Ba1 Sn2 Te3 (C2/c) by LDA (remark: doubtful) → orientationally averaged effective hole mass (harmonic average) 0.158 m₀
Al2 Ba1 Ga2 O7 (P63/m) by r²SCAN-L → orientationally averaged effective hole mass (harmonic average) 2.387 m₀, mixing energy relative to BaGa4O7 and BaAl4O7 in the P63/m structure 15.46 meV per atom
S2 Se1 Te2 Zn5 (R3m) by N12 → orientationally averaged effective hole mass (harmonic average) 0.262 m₀
CaAl2O4 (calcium monoaluminate) (P21/m) by r2SCAN (remark: doubtful) → orientationally averaged effective hole mass (harmonic average) 1.153 m₀
Sr2Cu2SSeF2 (P4mm) by HSE06 → orientationally averaged effective hole mass (harmonic average) 0.778 m₀
Br4 Ca1 Rb2 (C2/m) by r²SCAN+rVV10+SOC → orientationally averaged effective hole mass (harmonic average) 1.388 m₀
Cs2 Li1 Sb1 (Cmcm) by SG4 (remark: doubtful) → orientationally averaged effective hole mass (harmonic average) 1.570 m₀
Hf2ZrS4Se2 (Cm) by rVV10 → orientationally averaged effective hole mass (harmonic average) 0.702 m₀, VRH shear modulus G 23.92 GPa, Young's modulus E in the Hill approximation 59.23 GPa, Poisson's ratio (Hill) 0.238
Pt1 S4 Se2 Sn2 (Cm) by HSE06+D3 → orientationally averaged effective hole mass (harmonic average) 0.653 m₀, mixing energy relative to Sn2PtS6 and Sn2PtSe6 in the C2/m structure 15.24 meV per atom
Ga2 Ge2 S1 Te1 (P2/m) by TASK → orientationally averaged effective hole mass (harmonic average) 0.249 m₀
Cs4 Mg1 P2 (R-3m) by MN15-L (remark: doubtful: the gap is so narrow that the bands may be inverted) → orientationally averaged effective hole mass (harmonic average) 1.712 m₀
Hf1 O8 Zr3 (P422) by PBEsol (remark: doubtful) → orientationally averaged effective hole mass (harmonic average) 1.612 m₀
Po2 Rb3 Se2 Ta1 (Fmm2) by PBEsol → orientationally averaged effective hole mass (harmonic average) 0.768 m₀
Hf3PtS8 (P2/m) by optB88-vdW → orientationally averaged effective hole mass (harmonic average) 1.003 m₀
Cu4 La3 O4 S2 Sb1 Se2 (I4mm) by PBEsol → orientationally averaged effective hole mass (harmonic average) 1.015 m₀, mixing energy relative to Cu2Sb2O2SSe and Cu2La2O2SSe in the P4mm structure -18.95 meV per atom
Mg1 Se2 Zn1 (Pna21) by optB88-vdW → orientationally averaged effective hole mass (harmonic average) 0.408 m₀
Bi4 Sb2 Se9 (P-1) by r²SCAN+D3(BJ) → orientationally averaged effective hole mass (harmonic average) 0.266 m₀, mixing energy relative to Bi2Se3 and Sb2Se3 in the R-3m structure -2.455 meV per atom
Ni1 Pb1 Th1 (F-43m) by PBEsol (remark: doubtful: the gap is so narrow that the bands may be inverted) → orientationally averaged effective hole mass (harmonic average) 0.292 m₀
Br3 Cs2 F2 I1 (I4mm) by r2SCAN (remark: doubtful) → orientationally averaged effective hole mass (harmonic average) 1.894 m₀
Ag1 S4 Sc1 Sn1 (Imma) by r2SCAN → orientationally averaged effective hole mass (harmonic average) 0.606 m₀, VRH shear modulus G 24.43 GPa, Young's modulus E in the Hill approximation 65.78 GPa, Poisson's ratio (Hill) 0.346, polycrystalline longitudinal sound velocity 4.940 km/s, isotropic aggregate VS 2.395 km/s
Cd3 Mg1 Te5 Zn1 (R3m) by r2SCAN → orientationally averaged effective hole mass (harmonic average) 0.266 m₀
Pb2Sn2SeS2Te (Amm2) by r²SCAN+rVV10 (remark: doubtful: the gap is so narrow that the bands may be inverted) → orientationally averaged effective hole mass (harmonic average) 0.084 m₀
GaCl (gallium(I) chloride) (C2/m) by HSE06+D3 (remark: doubtful) → orientationally averaged effective hole mass (harmonic average) 0.214 m₀
In1 S3 Sc1 (Cmc21) by r²SCAN+rVV10 → orientationally averaged effective hole mass (harmonic average) 0.773 m₀
Ba2MgF6 (I4/mmm) by HSE12s+SOC (remark: doubtful) → orientationally averaged effective hole mass (harmonic average) 2.460 m₀
Hf3ZrO8 (Pm) by rMS-RPBEl → orientationally averaged effective hole mass (harmonic average) 1.081 m₀, optical transition energy (median) 8.835 eV
F6 Fr2 Lu1 Rb1 (Fm-3m) by r²SCAN+D3(BJ)-ATM (remark: doubtful) → orientationally averaged effective hole mass (harmonic average) 8.265 m₀
O6 Pb2 Ru1 Ti1 (Pm) by HSE06+D3 → orientationally averaged effective hole mass (harmonic average) 1.088 m₀
Pb6S2TeSe3 (C2) by r2SCAN (remark: doubtful) → orientationally averaged effective hole mass (harmonic average) 0.141 m₀
HgS (mercury(II) sulfide) (Pnma) by PBEsol+D3 → orientationally averaged effective hole mass (harmonic average) 0.733 m₀
Al2 Ga2 In1 Sb5 (Imm2) by LDA → orientationally averaged effective hole mass (harmonic average) 0.086 m₀, mixing energy relative to InAl4Sb5 and InGa4Sb5 in the Imm2 structure 2.852 meV per atom
Sr3AsBi (Pmmn) by WC → orientationally averaged effective hole mass (harmonic average) 0.804 m₀